Computed values

Within RPBE//rev-vdW-DF2, the reaction SiFCH3* → SiCH3* + F* on Si/Ti-terminated Ti5Si3(0001) (remark: the program warned about an electronic state; the barrier may be too low, as DFT didn't follow the whole path) is found to have an activation barrier from the adsorbed reactant of 0.13 eV.
Within PBEsol on HSE06 geometries, substitutional Zr on the Hf site adjacent to substitutional N on the O site in orthorhombic HfO2 [Pca21] (charge 0, spin 1/2, on the O site with 3 Hf at a mean 2.10 Å, about C1 symmetry, nucleus: Zr with 6 O at 2.04 to 2.24 Å and 1 N at 2.19 Å, part of the defect, 2.19 Å from the atom with the most spin) (remark: the electron may be partly the host's own; the sign means little, as η is near 1) is found to have a quadrupole coupling eQVzz/h of ⁹¹Zr of -28.4 MHz.
Within r2SCAN+rVV10, a top La atom (originally bonded to 8 Cl) carrying 1 NH2 (the surface has 1 Cl fewer) on LaCl3(10-10) slab (1.96 nm² surface cell) is found to have a Bader charge of the La atom of 2.14 e, a total Bader charge of the ligands of -0.63 e, an outward displacement of the La atom of -0.01 Å, a length of the La atom's shortest bond to the surface of 2.89 Å and a number of the La atom's remaining bonds to the surface of 7.
gaseous MoO2Cl2(thf) (name: dichlorodioxo(tetrahydrofuran)molybdenum) was studied in B2GP-PLYP-D3(BJ)//ωB97X-D3(BJ) (remark: not checked against measurements), where its vertical ionization energy equals 10.76 eV, its adiabatic ionization energy (the cation is in loosely held pieces) equals 9.52 eV, its vertical electron affinity equals 0.84 eV, its adiabatic electron affinity (the anion is in loosely held pieces) equals 2.06 eV and its anion vertical detachment energy (the anion is in loosely held pieces) equals 2.94 eV.